DFT results

With HSE06 + spin-orbit coupling, we obtain for hole carriers in KCd(CO3)F (P-6c2, no. 188) (remark: The holes are so heavy that they may hop rather than move in bands, which the calculation assumes) a Seebeck coefficient at 300 K and a carrier concentration of 1e+18 cm⁻³ of 830 uV/K, a Seebeck coefficient at 300 K and a carrier concentration of 1e+19 cm⁻³ of 632 uV/K, a Seebeck coefficient at 300 K and a carrier concentration of 1e+20 cm⁻³ of 433 uV/K and a Seebeck coefficient at 300 K and a carrier concentration of 1e+21 cm⁻³ of 232 uV/K.

With r2SCAN + spin-orbit coupling, we obtain for holes in SrSnO3 (R-3c) a Seebeck coefficient at 300 K and a carrier concentration of 1e+18 cm⁻³ of 683 uV/K, a Seebeck coefficient at 300 K and a carrier concentration of 1e+19 cm⁻³ of 485 uV/K, a Seebeck coefficient at 300 K and a carrier concentration of 1e+20 cm⁻³ of 291 uV/K and a Seebeck coefficient at 300 K and a carrier concentration of 1e+21 cm⁻³ of 125 uV/K.

With HSE06 + spin-orbit coupling, we obtain for electrons as charge carriers in ordered Mg0.5Cd0.5Te (P3m1, no. 156) a Seebeck coefficient at 300 K and a carrier concentration of 1e+18 cm⁻³ of -248 uV/K, a Seebeck coefficient at 300 K and a carrier concentration of 1e+19 cm⁻³ of -90 uV/K and a Seebeck coefficient at 300 K and a carrier concentration of 1e+20 cm⁻³ of -24 uV/K.

Calculations on electrons as charge carriers in TbAgSe2 (I41md, no. 109) with HSE yield a Seebeck coefficient at 300 K and a carrier concentration of 1e+18 cm⁻³ of -297 uV/K, a Seebeck coefficient at 300 K and a carrier concentration of 1e+19 cm⁻³ of -124 uV/K, a Seebeck coefficient at 300 K and a carrier concentration of 1e+20 cm⁻³ of -42 uV/K and a Seebeck coefficient at 300 K and a carrier concentration of 1e+21 cm⁻³ of -57 uV/K.

With HSE06 + spin-orbit coupling, we obtain for electrons as charge carriers in calcium closo-dodecaborate (C2/c, no. 15) a Seebeck coefficient at 300 K and a carrier concentration of 1e+18 cm⁻³ of -435 uV/K, a Seebeck coefficient at 300 K and a carrier concentration of 1e+19 cm⁻³ of -242 uV/K, a Seebeck coefficient at 300 K and a carrier concentration of 1e+20 cm⁻³ of -85 uV/K and a Seebeck coefficient at 300 K and a carrier concentration of 1e+21 cm⁻³ of -18 uV/K.

With r2SCAN + spin-orbit coupling, we obtain for electrons as charge carriers in Cs3BAs2 (C2/c, no. 15) a Seebeck coefficient at 300 K and a carrier concentration of 1e+18 cm⁻³ of -521 uV/K, a Seebeck coefficient at 300 K and a carrier concentration of 1e+19 cm⁻³ of -325 uV/K, a Seebeck coefficient at 300 K and a carrier concentration of 1e+20 cm⁻³ of -152 uV/K and a Seebeck coefficient at 300 K and a carrier concentration of 1e+21 cm⁻³ of -43 uV/K.

Calculations on electrons as charge carriers in BaGaNbO5 (C2/c, no. 15) with HSE06 + spin-orbit coupling yield a Seebeck coefficient at 300 K and a carrier concentration of 1e+18 cm⁻³ of -558 uV/K, a Seebeck coefficient at 300 K and a carrier concentration of 1e+19 cm⁻³ of -363 uV/K, a Seebeck coefficient at 300 K and a carrier concentration of 1e+20 cm⁻³ of -196 uV/K and a Seebeck coefficient at 300 K and a carrier concentration of 1e+21 cm⁻³ of -79 uV/K.

Calculations on electrons as charge carriers in lithium orthotellurate (R-3, no. 148) with r2SCAN + spin-orbit coupling yield a Seebeck coefficient at 300 K and a carrier concentration of 1e+18 cm⁻³ of -428 uV/K, a Seebeck coefficient at 300 K and a carrier concentration of 1e+19 cm⁻³ of -235 uV/K and a Seebeck coefficient at 300 K and a carrier concentration of 1e+20 cm⁻³ of -81 uV/K.

With HSE06 + spin-orbit coupling, we obtain for electrons as charge carriers in MgGa2SnAs4 (I-42m, no. 121) a Seebeck coefficient at 300 K and a carrier concentration of 1e+18 cm⁻³ of -177 uV/K, a Seebeck coefficient at 300 K and a carrier concentration of 1e+19 cm⁻³ of -56 uV/K and a Seebeck coefficient at 300 K and a carrier concentration of 1e+20 cm⁻³ of -48 uV/K.

Calculations on holes in MgHgSn2As4 (I-4) with HSE06 + spin-orbit coupling yield a Seebeck coefficient at 300 K and a carrier concentration of 1e+18 cm⁻³ of 448 uV/K, a Seebeck coefficient at 300 K and a carrier concentration of 1e+19 cm⁻³ of 260 uV/K, a Seebeck coefficient at 300 K and a carrier concentration of 1e+20 cm⁻³ of 106 uV/K and a Seebeck coefficient at 300 K and a carrier concentration of 1e+21 cm⁻³ of 43 uV/K.

Calculations on electrons as charge carriers in Ca3MgO4 (Pmmm, no. 47) with r2SCAN + spin-orbit coupling yield a Seebeck coefficient at 300 K and a carrier concentration of 1e+18 cm⁻³ of -458 uV/K, a Seebeck coefficient at 300 K and a carrier concentration of 1e+19 cm⁻³ of -267 uV/K, a Seebeck coefficient at 300 K and a carrier concentration of 1e+20 cm⁻³ of -120 uV/K and a Seebeck coefficient at 300 K and a carrier concentration of 1e+21 cm⁻³ of -42 uV/K.

Calculations on electrons as charge carriers in K3SiTe3 (C2/m, no. 12) with HSE06 + spin-orbit coupling yield a Seebeck coefficient at 300 K and a carrier concentration of 1e+18 cm⁻³ of -483 uV/K, a Seebeck coefficient at 300 K and a carrier concentration of 1e+19 cm⁻³ of -288 uV/K, a Seebeck coefficient at 300 K and a carrier concentration of 1e+20 cm⁻³ of -120 uV/K and a Seebeck coefficient at 300 K and a carrier concentration of 1e+21 cm⁻³ of -28 uV/K.

With HSE06 + spin-orbit coupling, we obtain for electrons in Na8SnSi6O18 (R-3m) a Seebeck coefficient at 300 K and a carrier concentration of 1e+18 cm⁻³ of -400 uV/K, a Seebeck coefficient at 300 K and a carrier concentration of 1e+19 cm⁻³ of -210 uV/K and a Seebeck coefficient at 300 K and a carrier concentration of 1e+20 cm⁻³ of -67 uV/K.

With HSE06 + spin-orbit coupling, we obtain for hole carriers in Ca2YNbO6 (P21/c, no. 14) a Seebeck coefficient at 300 K and a carrier concentration of 1e+18 cm⁻³ of 768 uV/K, a Seebeck coefficient at 300 K and a carrier concentration of 1e+19 cm⁻³ of 569 uV/K, a Seebeck coefficient at 300 K and a carrier concentration of 1e+20 cm⁻³ of 372 uV/K and a Seebeck coefficient at 300 K and a carrier concentration of 1e+21 cm⁻³ of 179 uV/K.

Calculations on electrons in α-ZrNI (Pmmn) with HSE06 + spin-orbit coupling yield a Seebeck coefficient at 300 K and a carrier concentration of 1e+18 cm⁻³ of -474 uV/K, a Seebeck coefficient at 300 K and a carrier concentration of 1e+19 cm⁻³ of -276 uV/K and a Seebeck coefficient at 300 K and a carrier concentration of 1e+20 cm⁻³ of -87 uV/K.

With r2SCAN + spin-orbit coupling, we obtain for hole carriers in ramsdellite titanium(IV) oxide a Seebeck coefficient at 300 K and a carrier concentration of 1e+18 cm⁻³ of 628 uV/K, a Seebeck coefficient at 300 K and a carrier concentration of 1e+19 cm⁻³ of 430 uV/K, a Seebeck coefficient at 300 K and a carrier concentration of 1e+20 cm⁻³ of 237 uV/K and a Seebeck coefficient at 300 K and a carrier concentration of 1e+21 cm⁻³ of 92 uV/K.